Computed values

With derived from G₀W₀@HSE06, we obtain for SrOsO6H2 (space group P1) (start: HSE06) a G0W0 correction to the HSE06 band gap of 1.42 eV. With derived from spin-polarised G₀W₀@HSE06, we obtain for VSbO4 (space group I4_1md) a G0W0 correction to the HSE06 band gap of 0.37 eV. With derived from G₀W₀@HSE06, we obtain for MgBa2H6 (space group P-3m1) a G0W0 correction to the HSE06 band gap of 1.24 eV. Calculations on Na2O (space group P4/nmm) (start: HSE06) with derived from G₀W₀@HSE06 yield a G0W0 correction to the HSE06 band gap of 1.59 eV. Calculations on TiMgLi2O4 (space group I-4m2) with derived from G₀W₀@HSE06 yield a G0W0 correction to the HSE06 band gap of 1.00 eV. Calculations on cotunnite-type SrH2 (space group Pnma) (start: HSE06) with derived from G₀W₀@HSE06 yield a G0W0 correction to the HSE06 band gap of 1.40 eV. With derived from G₀W₀@HSE06, we obtain for HgYCsO3 (space group Cmcm) (start: HSE06) a G0W0 correction to the HSE06 band gap of 0.90 eV. With derived from G₀W₀@HSE06, we obtain for K9(CN2)4(N3) (space group P1) (start: HSE06) a G0W0 correction to the HSE06 band gap of 1.88 eV. Calculations on La3NF6 (space group Imm2) with derived from G₀W₀@HSE06 yield a G0W0 correction to the HSE06 band gap of 1.08 eV. Calculations on Ba2O3 (space group P4/mmm) with derived from G₀W₀@HSE06 yield a G0W0 correction to the HSE06 band gap of 1.09 eV. Calculations on KH2I2 (space group P-4m2) (start: HSE06) with derived from G₀W₀@HSE06 yield a G0W0 correction to the HSE06 band gap of 0.90 eV. Calculations on CsHSe (space group P4/nmm) (start: HSE06) with derived from G₀W₀@HSE06 yield a G0W0 correction to the HSE06 band gap of 1.66 eV.